In4AlGaAs6 (Cm, monoclinic) by r2SCAN (remark: doubtful: it includes the strain energy of another functional's geometry) => mixing energy relative to In2GaAs3 and In2AlAs3 in the Imm2 structure 0.499 meV/atom